r²SCAN+rVV10 run on orthorhombic OsAs₂(010)/rhombohedral Al₂O₃(112̄3) junction, fit 2 finished: work of separation = 0.821 J/m², shortest distance across = 1.95 Å, interface dipole = 0.361 eV
r²SCAN+rVV10 run on bcc Li(100)/cubic FeNi₃(100) junction finished: work of separation = 2.50 J/m², shortest distance across = 2.48 Å, contact potential = -1.75 eV